First-principles data

Compound	Symmetry	Method	Result
orthorhombic CoNi2Zn8	Immm	DFT (r2SCAN)	⟨q_Bader⟩(Co) -0.18 e; ⟨q_Bader⟩(Ni) -0.42 e; ⟨q_Bader⟩(Zn) 0.13 e
AgBi2InS5	Cmc21	r2SCAN shifted to the HSE06 gap + SOC	long-wavelength refractive index 3.05; ε_inf 9.32; real part of the complex refractive index at 589 nm 3.66; birefringence in the long-wavelength limit 0.187; 589 nm birefringence 0.197; direct absorption edge (α = 1 μm⁻¹) 1.78 eV
Ba2Co9O14	R-3	r2SCAN+U	principal component of the electric field gradient at the barium site 13.7 ×10²¹ V/m²; Ba quadrupolar asymmetry parameter ηQ 0.00; absolute value of the nuclear quadrupole coupling constant of barium 78.1 MHz; highest pure quadrupole resonance frequency of barium 39.1 MHz
tetragonal Fr2AmF8	I4/mmm	DFT (r2SCAN)	enthalpy of formation -2.8 eV/atom
V2MoAl	P4/mmm	DFT (r2SCAN)	⟨q_Bader⟩(V) 0.46 e; ⟨q_Bader⟩(Mo) -0.94 e; ⟨q_Bader⟩(Al) 0.01 e
orthorhombic calcium tantalum oxynitride	Pmc21	DFT (r2SCAN)	K0 169 GPa
orthorhombic SrAuInGa2	Imm2	DFT (r2SCAN)	ρλ figure of merit along the worst transport axis 16.4 ×10⁻¹⁶ Ω m²
Ti2CoRh	P4/mmm	DFT (r2SCAN)	real permittivity ε′ at 633 nm 4.6; imaginary dielectric function ε2(633 nm) 16